Within DFT (PBEsol), Ag4 Ba1 P1 Sb1 (R3m) is found to have an E_f of -0.30 eV/atom.